Calculated properties

r2SCAN+rVV10 run on free-standing (111) slab of polar orthorhombic (Pca21) HfO2 with 5 cation layers, spontaneous polarization along c, positive termination gains 1 F⁻ and negative termination gains 1 H⁺, both per 45 Å² (remark: not checked against measurements) finished: surface stress along the cell's 7.11 Å edge (positive if tensile) = 4.18 N/m, surface stress perpendicular to the cell's 7.11 Å edge (positive if tensile) = 3.16 N/m, magnitude of the shear surface stress along the cell's 7.11 Å edge = 0.01 N/m